First-principles data

crystal & system & theory & remark & result \\
\hline
splitting of surface-bound Mo(NH)F5 into surface-bound Mo(NH)F4 and one fluorine adatom on the (001) face of beta-Mo2N terminated by molybdenum and nitrogen & - & RPBE//rev-vdW-DF2 & - & activation energy from the adsorbed reactant 0.73 eV \\
surface dissociation step ScHBr2* + * → ScBr2* + H* on Al/Sc-terminated Al3Sc(111) & - & rev-vdW-DF2 & this method missed its lab check & activation energy from the adsorbed reactant 0.19 eV \\
elementary step SiCl2* + * → SiCl* + Cl* on Ru(0001) & - & r2SCAN+rVV10//rev-vdW-DF2 & the same calculation in rev-vdW-DF2 missed its lab check & activation energy from the adsorbed reactant 0.08 eV; ETS relative to the gas-phase reactant -3.82 eV \\
surface reaction CH3NH* → CH3N* + H* on the Ni-terminated δ-Ni2Si(100) surface (axes b < a < c) & - & RPBE//rev-vdW-DF2 & - & activation energy from the adsorbed reactant 1.56 eV \\
surface reaction CCCC(ads) → CCC(ads) + C(ads) on Si-terminated MnP-type RhSi(011) (indexed with b < a < c) & - & RPBE//rev-vdW-DF2 & - & activation energy from the adsorbed reactant 2.23 eV \\
the reaction SiH2N(C(CH3)(NCH(CH3)2))(CH(CH3)2)* → SiHN(C(CH3)(NCH(CH3)2))(CH(CH3)2)* + H* on Co/Si-terminated CoSi(100) & - & optB88-vdW//rev-vdW-DF2 & the same calculation in rev-vdW-DF2 missed its lab check & activation energy from the adsorbed reactant 0.45 eV \\
reaction SiClOC(CH3)(CHC(CH3)(O))* → SiOC(CH3)(CHC(CH3)(O))* + Cl* on Ni/Si-terminated NiSi(010) (axes b < a < c) & - & RPBE//rev-vdW-DF2 & - & activation energy from the adsorbed reactant 0.70 eV \\
SiBr2I* → SiBrI* + Br* on the Si-terminated tetragonal MoSi2(112) surface & - & r2SCAN+rVV10//rev-vdW-DF2 & the same calculation in rev-vdW-DF2 missed its lab check; the saddle has no imaginary mode on a rigid slab & activation energy from the adsorbed reactant 0.13 eV \\
the reaction CHC* → CH* + C* on Rh(111) & - & rev-vdW-DF2 & this method missed its lab check & activation energy from the adsorbed reactant 0.87 eV \\
the reaction Al(N(CH3)2)(dmap)* → Al(N(CH3)2)* + dmap* on Al/Ni-terminated NiAl(110) & dmap: 1-dimethylamino-2-propoxide & r2SCAN+rVV10//rev-vdW-DF2 & the same calculation in rev-vdW-DF2 missed its lab check; a much lower path may exist; DFT didn't follow the whole path & activation energy from the adsorbed reactant 1.84 eV \\
elementary step CH3C(O)CC(CH3)O* + * → CH3C(O)CC(CH2)O* + H* on Mo(110) & - & r2SCAN+rVV10//rev-vdW-DF2 & the same calculation in rev-vdW-DF2 missed its lab check & activation energy from the adsorbed reactant 0.61 eV \\
surface dissociation step AlF2* + * → AlF* + F* on Al/Rh-terminated RhAl(110) & - & rev-vdW-DF2 & this method missed its lab check & activation energy from the adsorbed reactant 0.85 eV \\